First-principles data

Calculations on randomly distributed substitutional Zr on W sites in W in #229 (3.0 per 100 lattice sites, atoms at rest, averaged over directions) with r2SCAN + Kubo-Greenwood on PBEsol geometries (remark: the extrapolation to zero broadening is over 20% unsure; spin-orbit coupling, which is left out, would probably raise it) yield a residual resistivity ρ0 of 3.9 μΩ cm and a residual resistivity per unit defect concentration of 1.3 μΩ cm per % of sites.
With PBEsol on rescaled r2SCAN geometries, we obtain for cleavage along a (001) plane doped with C at Si sites in MoSi₂ in #139 (C11b structure, 2.44 C per nm² or 1 per 4 primitive cells of the plane, neutral cell, cut between atomic planes 1.33 Å apart, with Si outermost on both sides) (remark: not checked against measurements) a change in relaxed cleavage energy per carbon atom (energy of segregation from the crystal to the cleaved surface, negative means embrittlement) of -2.20 eV, a relative change in relaxed work of separation with respect to the pure crystal of -16.4 % and a Griffith work of fracture after relaxation (both fracture surfaces together) of 4.41 J m⁻².
Calculations on the reaction CH3CH(CH3)OH* → CH3CH(CH3)O* + H* on Mo(110) precovered with 2.9 (CH3)3CN per nm² (1.75 nm² cell) with RPBE//rev-vdW-DF2 (remark: the reactant is unbound in this method, so this means little) yield an activation energy (Ea) relative to the adsorbed reactant state of 0.52 eV.
With optB88-vdW on rev-vdW-DF2 geometries, we obtain for an ordered monolayer of the sulfonic acid C8H18O3S (R-SO3H → RSO3* + ½ H2, R = octyl) on unfunctionalized NiAl(110) (4.33 molecules per nm², 1 per cell) (remark: not checked against measurements) a monolayer formation energy per molecule from the uncoated substrate and the vapor (negative values favorable) of -2.88 eV.
With RPBE//r2SCAN+rVV10, we obtain for the reaction O-Co(acac)2* + H2O → O-Co(OH)(acac)* + Hacac (co-reactant's ligand exchange; following O-H* + Co(acac)3 → O-Co(acac)2* + Hacac; the grafted Co is bonded to one O and one OH of the surface) on silanol-terminated SiO₂(101) in the α-cristobalite structure, αOH = 4.9 OH/nm² (single silanols only) (1.63 nm² cell) (remark: r2SCAN+rVV10 missed its lab check on barriers; a lower path may exist; a spin crossing wasn't calculated; a structure isn't fully relaxed) a relative energy of the transition state (zero = separated reactants) of 0.61 eV.
Calculations on the band of the O-H stretch of hydrogen-bonded OH bonded to Si (one mode per cell) at the reacting site after the step O-H* + HfCl4 → O-HfCl3* + HCl on (0001)-oriented β-Si₃N₄ with 6.0 OH and 6.0 NH surface species per nm² (1.5 nm² cell) with r2SCAN+rVV10 (remark: such values missed their lab check in r2SCAN+rVV10; the product may have lower forms) yield a harmonic vibrational wavenumber ν̃ of 3685 cm^-1 and a harmonic band position after H → D exchange of 2681 cm^-1.
Calculations on an O vacancy with added H near the interface of orthorhombic Hf0.5Zr0.5O2(100) on amorphous SiO2 (5.9 Å into the orthorhombic Hf0.5Zr0.5O2 from interface 1) with r2SCAN meta-GGA (remark: one site in one model; the same calculation in HSE06 missed its lab check) yield an ε(+1/-1) above the valence band of orthorhombic-phase Hf₀.₅Zr₀.₅O₂ of 4.05 eV.
Calculations on a C atom (in C14H17Ru; bonded to H and 2 C, and to 3 Ta of the surface) of reacted Ru(EtCp)2 (split into C14H17Ru (on Ta) and H (on Ta)) on clean Ta(110) surface (coverage 0.81 per nm²) with r2SCAN on r2SCAN+rVV10 geometries (remark: other products may be lower) yield a ground-state partial charge on C from Bader analysis of -0.52 e, a Bader charge of C with the core hole (hole charge included) of -1.26 e and a Bader electron gain ΔN of the adsorbate in response to core ionization (overestimates the transferred charge) of 0.81.
Calculations on H_i near the Al₂O₃/In₀.₅Ga₀.₅As(110) interface (8.0 Å into the In0.5Ga0.5As from interface 2, the lower (110) face of In0.5Ga0.5As against Al2O3, bonded to 1 As at charge +1, bonded to 1 Ga at charge -1) with HSE06 hybrid DFT (remark: one site in one model; its depth differs with its charge) yield a net spin magnetic moment in charge state +1 of 0.00 μ_B, a closest-neighbor bond length of the H atom, to As, charge state +1 of 1.533 Å and an IAO charge of the H atom, charge state +1 of -0.04 e.
With r2SCAN+rVV10, we obtain for the tetragonal (P42/nmc) phase of HfO₂ doped with Y on 12.5% of cation sites, with 3.12% of the O sites vacant for charge compensation (clamped to the polar phase's (001) plane at 0% biaxial strain, in its own lowest orientation, one quasi-random Hf28Y4O62 cell) (remark: this method missed its lab check; the tetragonal cell is distorted, and is tetragonal only on average) a film energy relative to the polar orthorhombic phase (Pca2_1) film of 8.8 meV per formula unit.
Calculations on adsorbed NH₂ on Ir(211) (cyclopentadienyl precoverage 1.6 nm⁻²) (1.82 nm² cell) with optB88-vdW//rev-vdW-DF2 (remark: the same calculation in rev-vdW-DF2 missed its lab check on clean surfaces) yield a formation energy (reference species: NH₃(g), H₂(g)) of -1.10 eV.
Calculations on P diffusion along the symmetric tilt grain boundary of hcp Ru with boundary plane (112̄2) and tilt axis [11̄00] with RPBE (remark: the same calculation in r2SCAN missed its lab check) yield an energy of substitutional P above the most favourable P configuration there of 0.00 eV, an energy of the P_Ru–V_Ru pair relative to the most stable P state there of 1.50 eV and a P interstitial(cy) energy relative to the P ground-state configuration there of 0.34 eV.
With DD-r2SCAN, we obtain for Al at the Si position next to a C antisite on the Si site in 3C-SiC in #216 (in its lowest form at each charge) (remark: not checked against measurements) an algebraically smallest eigenvalue of Pij, the elastic dipole tensor, in the -1 charge state with EF at the valence-band edge (positive if the crystal expands) of -9.6 eV, a second-largest principal value of the elastic dipole tensor Pij at q = -1 with the Fermi level at the valence band edge (positive sign for expansion) of -8.9 eV and a P_max(q = -1, EF = E_VBM), largest eigenvalue of the elastic dipole tensor (positive = expansion) of -7.5 eV.
With r2SCAN meta-GGA, we obtain for an O atom (bonded to 3 In; 1.73 Å from the defect) at an O vacancy holding two H (charge +2; as one H on metal and a hydroxyl; the missing O was bonded to 3 In; nearest metals In at 1.9 Å, In at 2.2 Å, In at 2.7 Å, In at 3.1 Å and In at 3.3 Å) in amorphous InZnO_x (In/Zn = 5/1) (remark: such values missed their lab check; a learned potential made the glass) a C_Q(¹⁷O) of 3.41 MHz and an asymmetry parameter of the nuclear quadrupole interaction of 0.44.
Calculations on Ar in an interstitial position in Al₇BN₈ in #8 (an ordered alloy) with r2SCAN meta-GGA (remark: the spin is unsure; a lower state may be missing; the guest may have taken a host atom's site) yield a N_unpaired (q = +3) of 1, a N_unpaired (q = +2) of 0.0 and an on-site magnetic moment of Ar in the +3 charge state, integrated over the PAW sphere of 0.01 μ_B.
With r2SCAN meta-GGA, we obtain for C-doped AlSb (F-43m, 2.7×10²⁰ cm⁻³, 1.56% of Sb sites substituted) (periodic array of neutral dopants, at the undoped r2SCAN+rVV10 lattice, no spin-orbit coupling) (remark: not checked against measurements) a Fermi level depth below the valence band maximum (undoped host, rigid-band approximation, same hole concentration) of 0.110 eV and a rigid-band density of states at the Fermi level of the undoped host at the same hole concentration of 3.7e+21 per eV per cm³.